Computed values

| formula | symmetry | case | method | remark | surface energy σ [J/m^2] |
|---|---|---|---|---|---|
| orthorhombic AgCu6 | Immm, #71 | (110) facet, 8.4 Å slab | PET-OMAD-S (machine-learned potential) | - | 1.47 |
| rhombohedral PtPdNi2 | R-3m, #166 | (11-20) facet, 4.0 Å slab | HSE06 | doubtful: it includes the strain energy of another functional's geometry | 1.85 |
| Zr2TiGeO8 | Imm2 | (100) surface, 9.9 Å film | r2SCAN | - | 1.11 |
| hexagonal EuHg3 | P6_3/mmc, #194 | (0001) facet, 7.6 Å slab | PBEsol | not the ground state | 0.67 |
| tetragonal HfNb2VC4 | I4/mmm, #139 | (100) facet, 8.9 Å slab | r2SCAN+SOC | doubtful: it includes the strain energy of another functional's geometry | 1.43 |
| orthorhombic ZnO | Pnma, #62 | (001) facet, 13.0 Å slab | HSE06 | - | 0.61 |
| Sr2LuBiO6 | P21/c | (010) surface, 11.9 Å film | PBEsol | - | 1.19 |
| tetragonal Co2NiAg | P4mm, #99 | (110) facet, 7.3 Å slab | GAM | doubtful: it includes the strain energy of another functional's geometry | 1.44 |
| tetragonal ZrMn2B2 | I4/mmm, #139 | (100) facet, 6.7 Å slab | SevenNet-0 (machine-learned potential) | - | 2.72 |
| rhombohedral ordered Mg0.4Cd0.6S0.2Te0.8 | R3m, #160 | (11-20) facet, 6.7 Å slab | PET-MAD-S 1.6 (machine-learned potential) | - | 0.34 |
| cubic LiNbIrAl | F-43m, #216 | (110) facet, 4.3 Å slab | PBEsol | - | 2.25 |
| ZrAu2Ga | Fm-3m | (110) surface, 4.6 Å film | HSE06 | doubtful: it includes the strain energy of another functional's geometry | 1.08 |